[RPBE] Ge (germanium), carbon on a lattice site (C(Ge)), at the measured lattice, charge 0, Td symmetry: mean bond length d_C–Ge from the defect C to its 4 nearest Ge atoms (64-atom host supercell, 1×1×1 k-mesh) = 2.104 Å